Computed values

| Compound | System | Method | Remark | Result |
|---|---|---|---|---|
| V_O–N complex near the a-SiO2/a-InGaZnO4 interface | 0.7 Å into the amorphous InGaZnO4 from interface 2 | HISS | one site in one model; the same calculation in HSE06 missed its lab check | thermodynamic transition level ε(+2/+1) relative to the valence band maximum of amorphous InGaZnO4 2.16 eV; thermodynamic transition level ε(+1/-1) relative to the valence band maximum of amorphous InGaZnO4 2.46 eV |
| near-interface oxygen vacancy in a-Al2O3/a-InGaZnO4 | 5.1 Å into the amorphous Al2O3 from interface 1, at a site bonded to 4 Al | TASK | one site in one model; one charge is only metastable; a nearby site is lower; a lower state of another sort isn't counted; a lower structure may be missing; the same calculation in HSE06 missed its lab check | thermodynamic transition level ε(+2/+1) relative to the valence band maximum of amorphous InGaZnO4 2.96 eV; thermodynamic transition level ε(+2/0) relative to the valence band maximum of amorphous InGaZnO4 2.86 eV |